Simulation summary

* C4H7N3O5S in Cc: r2SCAN+rVV10 shifted to the HSE06 gap refractive index n (λ → ∞) 1.69, electronic dielectric constant 2.87, refractive index at a wavelength of 589 nm 1.73, zero-frequency electronic birefringence Δn(0) 0.365, birefringence at a wavelength of 589 nm 0.412, reciprocal dispersive power 28
* monoclinic SrSeO$_3$ in P2$_1$/c, #14: r2SCAN+rVV10 shifted to the HSE06 gap refractive index n (λ → ∞) 1.85, electronic dielectric constant 3.43, refractive index at a wavelength of 589 nm 1.88, zero-frequency electronic birefringence Δn(0) 0.100, birefringence at a wavelength of 589 nm 0.106, reciprocal dispersive power 41
* rhombohedral FrTlI$_2$ in R$\bar{3}$m, #166: r2SCAN+rVV10 shifted to the HSE06 gap refractive index n (λ → ∞) 1.99, electronic dielectric constant 3.95, refractive index at a wavelength of 589 nm 2.07, zero-frequency electronic birefringence Δn(0) 0.027, birefringence at a wavelength of 589 nm 0.036, reciprocal dispersive power 17
* AgAuO2 in C2/m: r2SCAN+rVV10 shifted to the HSE06 gap refractive index n (λ → ∞) 2.86, electronic dielectric constant 8.16, refractive index at a wavelength of 589 nm 3.01, zero-frequency electronic birefringence Δn(0) 0.905, birefringence at a wavelength of 589 nm 1.120, optical absorption edge at 1 μm⁻¹ (direct transitions only) 1.52 eV
* La2HfN2Se2 in I4/mmm: r2SCAN shifted to the HSE06 gap refractive index n (λ → ∞) 2.82, electronic dielectric constant 7.96, refractive index at a wavelength of 589 nm 3.09, zero-frequency electronic birefringence Δn(0) 0.010, birefringence at a wavelength of 589 nm 0.143, optical absorption edge at 1 μm⁻¹ (direct transitions only) 1.81 eV
* ScUF6 in Fm-3m: r2SCAN+U shifted to the HSE06 gap refractive index n (λ → ∞) 1.49, electronic dielectric constant 2.22, refractive index at a wavelength of 589 nm 1.58, optical absorption edge at 1 μm⁻¹ (direct transitions only) 2.53 eV, computed absorption onset relative to the band gap 0.02 eV, optical absorption edge at 10 μm⁻¹ (direct transitions only) 2.57 eV
* rhombohedral Rb$_4$KCuSb$_2$ in R$\bar{3}$m, #166: r2SCAN+rVV10 shifted to the HSE06 gap refractive index n (λ → ∞) 2.51, electronic dielectric constant 6.30, refractive index at a wavelength of 589 nm 3.40, zero-frequency electronic birefringence Δn(0) 0.370, birefringence at a wavelength of 589 nm 1.071, optical absorption edge at 1 μm⁻¹ (direct transitions only) 2.04 eV
* Li3CrH6 in R-3c: r2SCAN shifted to the HSE06 gap refractive index n (λ → ∞) 1.87, electronic dielectric constant 3.50, refractive index at a wavelength of 589 nm 1.93, zero-frequency electronic birefringence Δn(0) 0.045, birefringence at a wavelength of 589 nm 0.049, reciprocal dispersive power 21
* albertiniite (FeSO$_3$·3H$_2$O): r2SCAN+U+rVV10 shifted to the HSE06 gap refractive index n (λ → ∞) 1.65, electronic dielectric constant 2.73, refractive index at a wavelength of 589 nm 1.67, zero-frequency electronic birefringence Δn(0) 0.026, birefringence at a wavelength of 589 nm 0.027, reciprocal dispersive power 48
* Ra2ZnBi2 in Ibam: r2SCAN shifted to the HSE06 gap+SOC refractive index n (λ → ∞) 4.35, electronic dielectric constant 18.9, refractive index at a wavelength of 589 nm 3.49, zero-frequency electronic birefringence Δn(0) 0.502, birefringence at a wavelength of 589 nm 0.624, optical absorption edge at 1 μm⁻¹ (direct transitions only) 0.26 eV
* Tl2VF6 in Immm: r2SCAN+U shifted to the HSE06 gap refractive index n (λ → ∞) 1.72, electronic dielectric constant 2.96, refractive index at a wavelength of 589 nm 1.75, zero-frequency electronic birefringence Δn(0) 0.030, birefringence at a wavelength of 589 nm 0.033, reciprocal dispersive power 37
* trigonal RbPbLaBr$_6$ in P$\bar{3}$1c, #163: r2SCAN+rVV10 shifted to the HSE06 gap refractive index n (λ → ∞) 1.81, electronic dielectric constant 3.29, refractive index at a wavelength of 589 nm 1.86, zero-frequency electronic birefringence Δn(0) 0.035, birefringence at a wavelength of 589 nm 0.040, reciprocal dispersive power 26